First-principles data

K3DySi2O7 in P63/mcm / DFT (r2SCAN) / shear modulus 51.0 GPa / Young's modulus 130 GPa / Poisson ratio 0.28 / density 3.70 g/cm³ / hydrostatic bulk modulus 97.1 GPa / universal anisotropy index 0.02
Sc5WRu6 in Cmmm / DFT (r2SCAN) / interband ε2 (3 eV) 18 / interband ε2 (5 eV) 14
CaLaAgSe3 in P21/m / r2SCAN+rVV10 / field gradient Vzz (Ag) 3.88 ×10²¹ V/m² / field gradient's asymmetry (Ag) 0.10 / field gradient Vzz (Ca) -1.19 ×10²¹ V/m² / field gradient's asymmetry (Ca) 0.68 / quadrupole coupling size (Ca) 1.17 MHz / highest NQR line (Ca) 0.239 MHz
BaAg3In2 in P6/mmm / DFT (r2SCAN) / field gradient Vzz (Ba) 1.87 ×10²¹ V/m² / field gradient's asymmetry (Ba) 0.00 / quadrupole coupling size (Ba) 10.7 MHz / highest NQR line (Ba) 5.35 MHz / field gradient Vzz (Ag) 5.06 ×10²¹ V/m² / field gradient's asymmetry (Ag) 0.34
La6CN2F3 in C2/m / DFT (r2SCAN) / formation energy -2.08 eV per atom
RbBiZnS3 in P21/m / r2SCAN shifted to the HSE06 gap with spin–orbit coupling / refractive index at long wavelengths 2.49 / electronic permittivity 6.20 / refractive index at 589 nm 2.85 / birefringence at long wavelengths 0.296 / birefringence at 589 nm 0.569 / onset of direct absorption at 1 per μm 2.26 eV
CaCo4Sn4Ge2 in I-42m / DFT (r2SCAN) / mean Bader basin volume (Ca) 12.9 Å³ / mean Bader basin volume (Co) 13.6 Å³ / mean Bader basin volume (Sn) 21.7 Å³ / mean Bader basin volume (Ge) 18.7 Å³
NiPd2AuAl4 in R-3m / DFT (r2SCAN) / absorption of a small sphere in water (400 to 700 nm) 19 μm²/μm³ / absorption of a small sphere in water (700 to 1350 nm) 7.6 μm²/μm³
Pt2Ag2B in P4/mbm / DFT (r2SCAN) / resistivity times mean free path along worst axis 34.7 ×10⁻¹⁶ Ω m²
Ba2CeCdSe5 in Cmc21 / r2SCAN+rVV10 / formation energy -1.88 eV per atom
Mg8Ni2Rh in C2/m / DFT (r2SCAN) / elastic constant (C44) 38.4 GPa / elastic constant (C55) 9.2 GPa / elastic constant (C66) 48.9 GPa / elastic constant (C15) -13.4 GPa / elastic constant (C25) 8.8 GPa / elastic constant (C35) 2.2 GPa
YAl in Cmcm / DFT (r2SCAN) / states at the Fermi level 0.64 per eV per atom